First-principles data

clean Pt(111), surface Pt atom (bonded to 9 Pt, and to C of the adsorbate; 0.2 Å above the adsorbate-free surface's top heavy atom; one of 3 alike) beside the adsorbed product of the step CCTBA → CO* + C11H10Co2O5* (CCTBA dissociates at its Co-C bond), θ = 0.94 nm⁻²
functional: r2SCAN+rVV10
remark: the program warned about the relaxation's electronic state; the product may have lower forms
shortest bond length Pt-Pt: 2.71 Å
longest bond length Pt-Pt: 2.99 Å
bond length Pt-C (to the adsorbate): 1.97 Å